Simulation summary

| Formula | Symmetry | Theory | Modulus of rigidity (G) [GPa] | Young's modulus of elasticity [GPa] |
|---|---|---|---|---|
| AlOsY | Imma | DFT-r2SCAN | 54 | 144 |
| sodium indate | R-3m | DFT-r2SCAN | 64 | 159 |